Calculated properties

Task: estimate the GGA-PBEsol result for neutral niobium on the tantalum site in Nb3TaN4 [Pmm2, #25] (32 atoms per supercell).
Answer: density of states within about 0.4 eV of the Fermi level 0.205 states/eV per atom